DFT results

r2SCAN meta-GGA run on Nb_i in amorphous Si3N4, q = +2, midgap Fermi level, mean over the most stable site in each supercell (remark: not checked against measurements; a learned potential made the glass; the guest binds to a flaw of the glass in some cells) finished: formation energy in the Nb-rich limit (bulk Nb reference) = 1.77 eV, solution energy referenced to the isolated Nb atom = -4.65 eV
r2SCAN meta-GGA run on Ru_i in amorphous WO3, q = +1, midgap Fermi level, mean over the most stable site in each supercell (remark: not checked against measurements; a learned potential made the glass; the glass settled further in some cells; charge or spin leaves the guest in some cells) finished: formation energy in the Ru-rich limit (bulk Ru reference) = 0.07 eV, solution energy referenced to the isolated Ru atom = -6.20 eV
RPBE on r2SCAN geometries run on ruthenium monosilicide (Pm-3m, cubic), Si-site Na (remark: not checked against measurements; may not be converged with the cell's size) finished: heat of solution of sodium (references: bulk Na and bulk Si) = 1.60 eV
PBE0-D3(BJ) on r2SCAN+rVV10 geometries run on amorphous-phase La2Hf2O7, one H2O molecule, at the minimum-energy site of one simulation cell, centre 2.39 Å from the closest atom of the guest-free glass, closest contact H···O = 1.41 Å (remark: not checked against measurements; a learned potential made the glass; for the intact gas, which may also react with the glass; a lower site may be missing) finished: solution energy E_sol (gas-phase reference, negative = bound) = -0.51 eV
PBE0-D3(BJ) on r2SCAN+rVV10 geometries run on amorphous-phase ZrSiO4, one Ne atom, at the minimum-energy site of one simulation cell, centre 2.52 Å from the closest atom of the guest-free glass, closest contact Ne···O = 2.59 Å (remark: not checked against measurements; a learned potential made the glass) finished: solution energy E_sol (gas-phase reference, negative = bound) = 0.10 eV
optB86b-vdW on r2SCAN geometries run on cobalt disilicide (Fm-3m, cubic), interstitial Fe atom (remark: not checked against measurements) finished: Fe defect formation energy (reference: elemental bulk Fe) = -0.70 eV
RPBE on r2SCAN geometries run on Hf_i in amorphous TiSi, relaxation started from the biggest holes in the network, averaged over sites (remark: not checked against measurements; a learned potential made the glass) finished: formation energy in the Hf-rich limit (bulk Hf reference) = -0.18 eV
optB86b-vdW on r2SCAN geometries run on IrAl (Pm-3m), Pd on Al's site (remark: not checked against measurements; may not be converged with the cell's size) finished: heat of solution of palladium (references: bulk Pd and bulk Al) = 1.83 eV